rhombohedral Sc2TeSe2 (0001) surface [R-3m, No. 166]
functional: r²SCAN+rVV10
E_vac − E_VBM: 6.0 eV

monoclinic CuCdGaS3 (010) surface [Cm, No. 8]
functional: DFT (r2SCAN)
E_vac − E_VBM: 5.4 eV

inverse perovskite Ca3PbO (110) surface
functional: DFT (r2SCAN)
E_vac − E_VBM: 1.9 eV

rhombohedral Be2TiO4 (21-31) surface [R-3, No. 148]
functional: DFT (r2SCAN)
E_vac − E_VBM: 7.8 eV

SrZn2F6 [P-31m], (10-11) surface
functional: DFT (r2SCAN)
E_vac − E_VBM: 7.9 eV

orthorhombic MnGaN2 (100) surface [Pna2_1, No. 33]
functional: DFT (r2SCAN)
E_vac − E_VBM: 4.2 eV

monoclinic La2NiHfO6 (112) surface [P2_1/c, No. 14]
functional: r²SCAN+U
E_vac − E_VBM: 5.6 eV

Cs2CuPdI5 [P4/mmm], (101) surface
functional: DFT (r2SCAN)
E_vac − E_VBM: 5.0 eV

hexagonal YNb3Se6 (0001) surface [P6_322, No. 182]
functional: DFT (r2SCAN)
E_vac − E_VBM: 2.2 eV

NaSr3SbO6 [R-3c], (11-20) surface
functional: r²SCAN+rVV10
E_vac − E_VBM: 4.0 eV

monoclinic HfV2O7 (010) surface [C2/c, No. 15]
functional: DFT (r2SCAN)
E_vac − E_VBM: 7.9 eV

tetragonal AlSbO4 (100) surface [I4_1md, No. 109]
functional: r²SCAN+rVV10
E_vac − E_VBM: 8.0 eV

rhombohedral Gd3YO6 (21-34) surface [R-3, No. 148]
functional: DFT (r2SCAN)
E_vac − E_VBM: 4.5 eV

trigonal Ba2MgCl6 (0001) surface [P-3, No. 147]
functional: r²SCAN+rVV10
E_vac − E_VBM: 7.0 eV

NASICON-type NaMo2(PO4)3 (01-12) surface
functional: r²SCAN+rVV10
E_vac − E_VBM: 5.7 eV

tetragonal Hg2CdZnTe4 (001) surface [I-42m, No. 121]
functional: r²SCAN+rVV10
E_vac − E_VBM: 5.4 eV

trigonal BaCa2O3 (10-12) surface [P-3m1, No. 164]
functional: DFT (r2SCAN)
E_vac − E_VBM: 3.7 eV

monoclinic Sb3Te2S2 (10-1) surface [C2/m, No. 12]
functional: r²SCAN+rVV10
E_vac − E_VBM: 4.5 eV

monoclinic Ni8PtGa18S36 (001) surface [C2/m, No. 12]
functional: r²SCAN+rVV10
E_vac − E_VBM: 4.1 eV

α-SnO (001) surface [P4/nmm, No. 129]
functional: DFT (r2SCAN)
E_vac − E_VBM: 4.5 eV
lab value: SnO (P4/nmm): ionisation energy = 4.65 eV (film, p-type, measured in air, photoelectron spectroscopy in air)

rhombohedral Y3AlThGe3O14 (11-20) surface [R-3m, No. 166]
functional: DFT (r2SCAN)
E_vac − E_VBM: 5.8 eV

AlTeAt [Pnma], (010) surface
functional: DFT (r2SCAN)
E_vac − E_VBM: 5.5 eV

monoclinic CaMgAlPN4 (010) surface [Pc, No. 7]
functional: DFT (r2SCAN)
E_vac − E_VBM: 3.4 eV

orthorhombic GaVO4 (112) surface [Cmcm, No. 63]
functional: DFT (r2SCAN)
E_vac − E_VBM: 8.1 eV

cubic Co4SnS8 (100) surface [F-43m, No. 216], nonmagnetic calculation
functional: DFT (r2SCAN)
E_vac − E_VBM: 5.7 eV